| compound | symmetry | case | method | remark | result |
|---|---|---|---|---|---|
| Co4Al3Si | P4/mmm | - | DFT (r2SCAN) | - | bulk modulus 201 GPa |
| double perovskite Ba2MgMoO6 | - | neutral O-site vacancy | DFT (r2SCAN) | unsure | change of the net moment by a vacancy 0.00 μB |